Calculated properties

Calculations on monoclinic Mo₄O₁₁ [No. 7] with r²SCAN+U yield a ΔG(*OH) of 0.31 eV, an O₂ evolution overvoltage of 1.55 V, a ΔG_O* − ΔG_OH* of 0.73 eV and an abs(ΔG_O* − ΔG_OH* − 1.6 eV) of 0.87 eV. With r²SCAN+U, we obtain for inverse spinel diiron nickel tetraoxide [No. 74] a ΔG(*OH) of 1.69 eV, an O₂ evolution overvoltage of 0.75 V and a ΔG_O* − ΔG_OH* of 1.98 eV. With r²SCAN+U, we obtain for monoclinic Mo₂Ca₃O₇ [No. 9] a ΔG(*OH) of -0.87 eV, an O₂ evolution overvoltage of 1.89 V and a ΔG_O* − ΔG_OH* of -0.05 eV. Calculations on orthorhombic Co₃La₄O₉ [No. 62] with r²SCAN+U yield a ΔG(*OH) of 0.03 eV, an O₂ evolution overvoltage of 0.56 V, a ΔG_O* − ΔG_OH* of 1.43 eV and an abs(ΔG_O* − ΔG_OH* − 1.6 eV) of 0.17 eV. Calculations on monoclinic TiCrLaCaO₆ [No. 7] with r²SCAN+U yield a ΔG(*OH) of 0.01 eV, an O₂ evolution overvoltage of 0.57 V, a ΔG_O* − ΔG_OH* of 1.80 eV and an abs(ΔG_O* − ΔG_OH* − 1.6 eV) of 0.20 eV. Calculations on monoclinic V₃Ca₂O₉ [No. 9] with r²SCAN+U yield a ΔG(*OH) of 0.23 eV, an O₂ evolution overvoltage of 1.55 V and a ΔG_O* − ΔG_OH* of 0.65 eV. With r²SCAN+U, we obtain for tetragonal bismuth iron oxide [No. 99] a ΔG(*OH) of 0.95 eV. Calculations on Cu2ZnSiO4 [Pc] with r2SCAN yield a ΔG(*OH) of -0.12 eV. Calculations on monoclinic gadolinium molybdate [No. 15] with r2SCAN yield a ΔG(*OH) of 2.39 eV, an O₂ evolution overvoltage of 1.20 V, a ΔG_O* − ΔG_OH* of 2.43 eV and an abs(ΔG_O* − ΔG_OH* − 1.6 eV) of 0.83 eV.